| Compound | Symmetry | System | Theory | Result |
|---|---|---|---|---|
| cinnabar (mercury sulfide) | - | under uniaxial strain of +1.5% in the [0001] direction | r2SCAN+D3(BJ) | strain energy per atom 0.637 meV atom⁻¹; stress along the uniaxial loading direction (positive for tension) 0.595 GPa |
| tetragonal CdZnGeSe4 | I-4 | [100] axis strained by +2.4%, remaining dimensions unchanged | PET-MAD-S 1.6+D3(BJ) (machine-learned potential) | strain energy per atom 3.042 meV atom⁻¹; stress along the uniaxial loading direction (positive for tension) 1.538 GPa |
| rhombohedral HgBe3S3Se | R3m | under uniaxial strain of +2% in the [11-20] direction | DFT (PBEsol) | strain energy per atom 2.079 meV atom⁻¹; stress along the uniaxial loading direction (positive for tension) 1.903 GPa |
| orthorhombic Cd2Zn3S2Se3 | Imm2 | under uniaxial strain of -2.25% in the [010] direction | DFT (PBEsol) | strain energy per atom 2.515 meV atom⁻¹; stress along the uniaxial loading direction (positive for tension) -1.554 GPa |
| trigonal Zn2Hg2SeTe3 | P3m1 | -2.4% (10-10) biaxial strain, out-of-plane dimension fixed | r2SCAN meta-GGA | strain energy per atom 12.42 meV atom⁻¹; half-trace of the in-plane stress tensor (compression negative) -2.873 GPa |
| rhombohedral aluminum carbide | - | under uniaxial strain of -0.5% in the [1-100] direction | r2SCAN meta-GGA | strain energy per atom 0.284 meV atom⁻¹; stress along the uniaxial loading direction (positive for tension) -1.534 GPa |
| tetragonal PbTe2 | I4/mcm | [110]–[001] shear strain: +6.75% | SevenNet-0 (machine-learned potential) | strain energy per atom 7.441 meV atom⁻¹; τ 1.026 GPa |
| monoclinic FrAgCu2Se2 | C2/m | (010) biaxial strain, ε = +1% | DFT (PBEsol) | strain energy per atom 0.615 meV atom⁻¹; half-trace of the in-plane stress tensor (compression negative) 0.325 GPa |